Computed values

At the DFT (PBEsol) level, GaN (wurtzite), Sc content 50% of cation sites ((0001) thin film, in-plane biaxial strain -1%, one Ga24Sc24N48 quasirandom supercell, homogeneous ferroelectric switching along the path through the planar h-BN-like configuration) (remark: not checked against measurements) shows a ferroelectric switching barrier of 211.9 meV per formula unit and an end-point energy difference of the switching path (final minus initial) at fixed dopant arrangement of 1.2 meV per formula unit.
At the r2SCAN+rVV10 level, polar orthorhombic (Pca21) ZrO2 with Ti on 6.25% of the cation sites (stress-free, one quasi-random Zr30Ti2O64 cell, uniform polarization reversal with the polar and spacer layers swapping roles) (remark: not checked against measurements; the band's highest image may be no saddle; another path to the same state is lower) shows a ferroelectric switching barrier of 83.7 meV per formula unit.
At the DFT (PBEsol) level, polar orthorhombic (Pca21) HfO2 with Y on 6.25% of the cation sites and F on 3.12% of the anion sites (zero pressure, single Hf30Y2O62F2 SQS realization, uniform (no nucleation or domain walls) switching through the tetragonal phase) (remark: not checked against measurements; the tetragonal structure is distorted) shows a ferroelectric switching barrier of 74.5 meV per formula unit, an end-point energy difference of the switching path (final minus initial) at fixed dopant arrangement of 10.5 meV per formula unit and a P_s along c (ΔP/2) of 50.5 μC cm⁻².
According to HSE06 on r2SCAN+rVV10 geometries, hexagonal wurtzite AlN ((0001) thin film, +1% epitaxial strain, lowest unconstrained path found for ferroelectric switching of 48 f.u.) (remark: not checked against measurements) has a ferroelectric switching barrier of 89.1 meV per formula unit.
According to DFT (PBEsol), polar orthorhombic (Pca21) HfO2 with La on 6.25% of the cation sites, Sc on 6.25% of the cation sites and compensating vacancies on 3.12% of the O sites (stress-free, one quasi-random Hf28La2Sc2O62 cell, uniform polarization reversal with oxygen crossing the cation planes, through Pbcm) (remark: not checked against measurements) has a ferroelectric switching barrier of 145.7 meV per formula unit, an end-point energy difference of the switching path (final minus initial) at fixed dopant arrangement of -4.1 meV per formula unit and a P_s along c (ΔP/2) of 66.3 μC cm⁻².
At the r2SCAN meta-GGA level, polar Pca2₁ Hf0.5Zr0.5O2 with cation-site fractions of 12.5% Sc and 12.5% Nb (stress-free cell, one SQS of composition Hf12Zr12Sc4Nb4O64, uniform +P to -P reversal, polar ↔ spacer layers) (remark: not checked against measurements; another path to the same state is lower) shows a ferroelectric switching barrier of 51.8 meV per formula unit.
According to DFT (PBEsol), HfO2 in space group Pca2₁ (No. 29) ((011) film, -3% biaxial strain, homogeneous switching with exchange of the polar and spacer layers) (remark: not checked against measurements) has a ferroelectric switching barrier of 59.8 meV per formula unit and a P_s along c (ΔP/2) of 60.0 μC cm⁻².
At the DFT (PBEsol) level, polar o-Hf0.5Zr0.5O2 with 6.25% of the cations replaced by La and 1.56% of the O sites left vacant as compensation (Hf15Zr15La2O63 SQS (one configuration), (111) film strained biaxially by -1%, collective polarization reversal, o-t-o path) (remark: not checked against measurements; the tetragonal structure is distorted) shows a ferroelectric switching barrier of 57.7 meV per formula unit, an end-point energy difference of the switching path (final minus initial) at fixed dopant arrangement of 43.8 meV per formula unit and a P_s along c (ΔP/2) of 48.9 μC cm⁻².
According to r2SCAN+rVV10, Hf0.5Zr0.5O2:Ce (Pca2₁, Ce on 6.25% of cation sites) (zero pressure, single Hf15Zr15Ce2O64 SQS realization, uniform (no nucleation or domain walls) switching through the tetragonal phase) (remark: not checked against measurements) has a ferroelectric switching barrier of 51.2 meV per formula unit, an end-point energy difference of the switching path (final minus initial) at fixed dopant arrangement of 3.0 meV per formula unit and a P_s along c (ΔP/2) of 51.6 μC cm⁻².
At the r2SCAN+rVV10 level, polar o-HfO2 with 3.12% of the cations replaced by Mg and 1.56% of the O sites left vacant as compensation ((001) film, 0% biaxial strain, Hf31MgO63 SQS cell, homogeneous polarization switching with polar and spacer layers interchanged) (remark: not checked against measurements) shows a ferroelectric switching barrier of 57.7 meV per formula unit, an end-point energy difference of the switching path (final minus initial) at fixed dopant arrangement of 17.4 meV per formula unit and a P_s along c (ΔP/2) of 51.1 μC cm⁻².
At the DFT-LDA level, polar orthorhombic (Pca21) Hf0.5Zr0.5O2 with Nb on 6.25% of the cation sites and N on 3.12% of the anion sites (stress-free cell, one SQS of composition Hf15Zr15Nb2O62N2, uniform +P to -P reversal, polar ↔ spacer layers) (remark: not checked against measurements; another path to the same state is lower) shows a ferroelectric switching barrier of 134.5 meV per formula unit.
At the r2SCAN+rVV10 level, AlN (wurtzite), Mg content 8.33% and Hf content 8.33% of cation sites (cell relaxed to zero stress, single Al40Mg4Hf4N48 SQS, all units switched together via the layered hexagonal phase) (remark: not checked against measurements) shows a ferroelectric switching barrier of 150.0 meV per formula unit, an end-point energy difference of the switching path (final minus initial) at fixed dopant arrangement of 4.2 meV per formula unit and a P_s along c (ΔP/2) of 124.1 μC cm⁻².
At the r2SCAN meta-GGA level, polar orthorhombic (Pca21) HfO2 with Ti on 6.25% of the cation sites ((111) film at -3% biaxial strain, one quasi-random Hf30Ti2O64 cell, lowest unconstrained path found for polarization reversal in 32 formula units) (remark: not checked against measurements; the path passes a structure below both polar states) shows a ferroelectric switching barrier of 18.4 meV per formula unit.
At the HSE06 on r2SCAN+rVV10 geometries level, polar orthorhombic (Pca21) HfO2 with Sm on 12.5% of the cation sites and compensating vacancies on 3.12% of the O sites (stress-free, one quasi-random Hf28Sm4O62 cell, uniform polarization reversal with oxygen crossing the cation planes, through Pbcm) (remark: not checked against measurements) shows a ferroelectric switching barrier of 200.3 meV per formula unit.
According to r2SCAN+rVV10, wurtzite Al0.67Sc0.33N with Zn on 6.25% of the cation sites and compensating vacancies on 2.08% of the N sites (stress-free, one quasi-random Al29Sc16Zn3N47 cell, lowest unconstrained path found for polarization reversal in 48 formula units) (remark: not checked against measurements) has a ferroelectric switching barrier of 62.7 meV per formula unit.
According to HSE06 on r2SCAN+rVV10 geometries, polar Pca2₁ ZrO2 with cation-site fractions of 6.25% Lu and 6.25% Nb (stress-free cell, one SQS of composition Zr28Lu2Nb2O64, uniform +P to -P reversal, polar ↔ spacer layers) (remark: not checked against measurements; the band's highest image may be no saddle; may be too low, as this method's own top may lie elsewhere; another path to the same state is lower) has a ferroelectric switching barrier of 34.2 meV per formula unit.
At the DFT-LDA level, ZrO2 in space group Pca2₁ (No. 29) ((111) film, +1% biaxial strain, homogeneous switching via the tetragonal phase) (remark: not checked against measurements) shows a ferroelectric switching barrier of 36.3 meV per formula unit and a P_s along c (ΔP/2) of 54.1 μC cm⁻².
At the HSE06 on r2SCAN+rVV10 geometries level, ZnO (wurtzite), Be content 41.7% of cation sites (cell relaxed to zero stress, single Zn28Be20O48 SQS, all units switched together via the layered hexagonal phase) (remark: not checked against measurements) shows a ferroelectric switching barrier of 211.6 meV per formula unit.
According to HSE06 on r2SCAN+rVV10 geometries, ZrO2:Ge (Pca2₁, Ge on 6.25% of cation sites) ((111) film, -2% biaxial strain, Zr30Ge2O64 SQS cell, homogeneous polarization switching with polar and spacer layers interchanged) (remark: not checked against measurements; the path passes a structure below both polar states; probably an upper bound) has a ferroelectric switching barrier of 4.3 meV per formula unit.
At the DFT (PBEsol) level, wurtzite AlN with Ca on 8.33% of the cation sites and Ti on 8.33% of the cation sites (stress-free, one quasi-random Al40Ca4Ti4N48 cell, lowest unconstrained path found for polarization reversal in 48 formula units) (remark: not checked against measurements) shows a ferroelectric switching barrier of 79.2 meV per formula unit.
According to DFT (PBEsol), polar o-ZrO2 with 3.12% of the cations replaced by Mg and 1.56% of the O sites left vacant as compensation ((001) film, 0% biaxial strain, Zr31MgO63 SQS cell, homogeneous polarization switching with polar and spacer layers interchanged) (remark: not checked against measurements) has a ferroelectric switching barrier of 39.9 meV per formula unit, an end-point energy difference of the switching path (final minus initial) at fixed dopant arrangement of 18.9 meV per formula unit and a P_s along c (ΔP/2) of 50.2 μC cm⁻².
At the DFT (PBEsol) level, ZnO (wurtzite), Mg content 58.3% of cation sites (zero stress, single Mg28Zn20O48 SQS, lowest-energy unconstrained switching path found, 48 f.u. reversed) (remark: not checked against measurements; its saddle is one of uniform reversal) shows a ferroelectric switching barrier of 26.4 meV per formula unit.
At the HSE06 on r2SCAN+rVV10 geometries level, Pca21-phase HfO2 with yttrium on 6.25% of its cation sites, 1.56% of its O sites vacant to compensate and a further 1.56% vacant without compensation (unstressed, one Hf30Y2O62 SQS, uniform polarization inversion, SA-type oxygen displacement across the cation planes, Pbcm structure on the path) (remark: not checked against measurements) shows a ferroelectric switching barrier of 194.6 meV per formula unit.
According to r2SCAN+rVV10, Hf0.5Zr0.5O2:Ce (Pca2₁, Ce on 6.25% of cation sites) ((001) film, +2% biaxial strain, Hf15Zr15Ce2O64 SQS cell, homogeneous polarization switching with polar and spacer layers interchanged) (remark: not checked against measurements; the path passes a structure below both polar states) has a ferroelectric switching barrier of 17.2 meV per formula unit.